Calculated properties

When the point defect Hf<sub>i</sub> in diamond cubic elemental silicon (charge 0, spin 1, about C3v symmetry, nucleus: Si with 4 Si at 2.31 to 2.46 Å and 1 Hf at 2.52 Å, 2.52 Å from the atom with the most spin, mean of 3 alike) is calculated with HSE06 (remark: the ground state is unsure; sensitive to the k-mesh; the isotropic part lacks core polarization), the principal ²⁹Si hyperfine value (smallest in size) is -9.97 MHz, the principal ²⁹Si hyperfine value (middle in size) is -10.9 MHz and the principal ²⁹Si hyperfine value (largest in size) is -14.0 MHz.

We ran HSE06 on the B<sub>Si</sub>-C<sub>N</sub> complex in β-trisilicon tetranitride (charge +1, spin 1/2, on the N site with 3 Si at a mean 1.73 Å, about C1 symmetry, nucleus: Si with 3 N at 1.71 to 1.73 Å and 1 C at 1.88 Å, 1.88 Å from the atom with the most spin) (remark: the isotropic part lacks core polarization) and found that its principal ²⁹Si hyperfine value (smallest in size) is 22.6 MHz, its principal ²⁹Si hyperfine value (middle in size) is 26.7 MHz and its principal ²⁹Si hyperfine value (largest in size) is 29.9 MHz.

We ran HSE06 on the Ga<sub>Si</sub>-H<sub>i</sub> complex in alpha-quartz silicon(IV) oxide (P3<sub>2</sub>21) (charge +1, spin 1/2, about C1 symmetry, nucleus: Si with 4 O at 1.60 to 1.64 Å, 3.86 Å from the atom with the most spin) (remark: HSE06, which gave the structure, may spread the hole too far; the isotropic part lacks core polarization) and found that its principal ²⁹Si hyperfine value (smallest in size) is 3.32 MHz, its principal ²⁹Si hyperfine value (middle in size) is 4.70 MHz and its principal ²⁹Si hyperfine value (largest in size) is 4.85 MHz.

When the point defect Mg<sub>Si</sub> in 4H-carborundum (4H polytype, charge -1, spin 1/2, on the quasi-cubic site of Si, about Cs symmetry, nucleus: Si with 4 C at 1.86 to 1.89 Å, 1.86 Å from the atom with the most spin) is calculated with HSE06 (remark: the isotropic part lacks core polarization), the principal ²⁹Si hyperfine value (smallest in size) is 26.1 MHz, the principal ²⁹Si hyperfine value (middle in size) is 26.3 MHz and the principal ²⁹Si hyperfine value (largest in size) is 27.4 MHz.

We ran HSE06 on the point defect V<sub>O</sub> in disilicon dinitride oxide (Cmc2<sub>1</sub>) (charge +1, spin 1/2, about Cs symmetry, nucleus: Si with 1 O at 1.62 Å and 3 N at 1.71 to 1.75 Å, 3.0 Å from the atom with the most spin, mean of 2 alike) (remark: this charge is never the stable one; the isotropic part lacks core polarization) and found that its principal ²⁹Si hyperfine value (smallest in size) is -6.87 MHz, its principal ²⁹Si hyperfine value (middle in size) is -7.11 MHz and its principal ²⁹Si hyperfine value (largest in size) is -9.79 MHz.

When the B<sub>Si</sub>-V<sub>Si</sub> complex in zinc blende GeSi (an ordered alloy, charge 0, spin 1/2, about Cs symmetry, nucleus: Si with 4 Ge at 2.40 to 2.41 Å, 2.41 Å from the atom with the most spin, mean of 2 alike) is calculated with HSE06 (remark: the isotropic part lacks core polarization), the principal ²⁹Si hyperfine value (smallest in size) is -5.17 MHz, the principal ²⁹Si hyperfine value (middle in size) is -7.34 MHz and the principal ²⁹Si hyperfine value (largest in size) is -19.9 MHz.